1. Ag₂CdSiTe₄ (space group I-42m): PBEsol calculated band gap 0.23 eV